When Janus SnSSe [P3m1] ((0001)-plane biaxial strain: +1%, cell clamped out of plane) is calculated with PBE+D3(BJ), the mean nearest-neighbour (NN) spacing is 2.655 angstrom, the shortest center-to-vertex distance in the Sn coordination polyhedron is 2.628 angstrom and the longest Sn–X distance (X = first-shell neighbor) is 2.710 angstrom.

When a two-dimensional structure of CdSn3O4 (+1% in-plane uniaxial strain perpendicular to the shortest lattice vector) is calculated with DFT-PBEsol, the mean nearest-neighbour (NN) spacing is 2.210 angstrom, the z_max − z_min of the atomic positions is 2.240 angstrom, the shortest center-to-vertex distance in the Cd coordination polyhedron is 2.190 angstrom, the longest Cd–X distance (X = first-shell neighbor) is 2.190 angstrom and the in-plane strain perpendicular to the loading direction is -0.003 %.

We ran DFT-PBE on SrNi2As2 [P4/nmm] (lattice parameters set to SrPt2As2 values) and found that its mean nearest-neighbour (NN) spacing is 2.697 angstrom and its average distance from the Ni site to its first coordination shell is 2.555 angstrom.

We ran DFT-PBEsol on LiGaS2 [Pmmm] (on the lattice of LiAlS2) and found that its mean nearest-neighbour (NN) spacing is 2.377 angstrom and its mean Ga-site bond distance (CN = 4) is 2.319 angstrom.

When a two-dimensional structure of ordered CdS0.5Se0.5 is calculated with DFT-PBEsol, the mean nearest-neighbour (NN) spacing is 2.670 angstrom, the z_max − z_min of the atomic positions is 3.138 angstrom, the a is 3.803 angstrom and the average distance from the Cd site to its first coordination shell is 2.714 angstrom.

We ran DFT-PBEsol on a sheet of MoS2 (+0.8% uniaxial strain in its plane, at right angles to a shortest lattice vector) and found that its mean nearest-neighbour (NN) spacing is 2.391 angstrom, its z_max − z_min of the atomic positions is 3.111 angstrom, its shortest center-to-vertex distance in the Mo coordination polyhedron is 2.391 angstrom, its longest Mo–X distance (X = first-shell neighbor) is 2.397 angstrom and its in-plane strain perpendicular to the loading direction is -0.180 %.

When InGaAlN3 [P3m1] (+1.5% biaxial strain in the (0001) plane, other dimensions held) is calculated with DFT-PBEsol, the mean nearest-neighbour (NN) spacing is 1.961 angstrom, the shortest center-to-vertex distance in the Ga coordination polyhedron is 1.937 angstrom and the longest Ga–X distance (X = first-shell neighbor) is 2.012 angstrom.

When Mn3FeSi4 [R3] (under +1.5% shear between [1-100] and [0001]) is calculated with DFT-PBEsol, the mean nearest-neighbour (NN) spacing is 2.257 angstrom, the shortest center-to-vertex distance in the Si coordination polyhedron is 2.244 angstrom and the longest Si–X distance (X = first-shell neighbor) is 2.777 angstrom.

When ilmenite-type MnNiO3 ((11-20)-plane biaxial strain: -2.4%, cell clamped out of plane) is calculated with DFT-PBEsol, the mean nearest-neighbour (NN) spacing is 1.847 angstrom, the shortest center-to-vertex distance in the Mn coordination polyhedron is 1.830 angstrom and the longest Mn–X distance (X = first-shell neighbor) is 1.925 angstrom.

We ran DFT-PBE on Ba2ZrTiO6 [Pmm2] (under +2.25% shear between [001] and [100]) (remark: doubtful: the cells may differ in a second way, such as a distortion that only some of them made, so their differences needn't come from the stated change) and found that its mean nearest-neighbour (NN) spacing is 2.137 angstrom, its shortest center-to-vertex distance in the Ba coordination polyhedron is 2.837 angstrom and its longest Ba–X distance (X = first-shell neighbor) is 3.127 angstrom.

When In2MnFeO6 [P-6m2] (+3.38% shear strain between [0001] and [1-100]) is calculated with DFT-PBE, the mean nearest-neighbour (NN) spacing is 2.016 angstrom, the shortest center-to-vertex distance in the O coordination polyhedron is 1.921 angstrom and the longest O–X distance (X = first-shell neighbor) is 2.220 angstrom.

When Sn3Ge2Si [Cm] (-3.6% strain along [100], no Poisson relaxation) is calculated with DFT (r2SCAN), the mean nearest-neighbour (NN) spacing is 2.504 angstrom, the shortest center-to-vertex distance in the Si coordination polyhedron is 2.361 angstrom and the longest Si–X distance (X = first-shell neighbor) is 2.593 angstrom.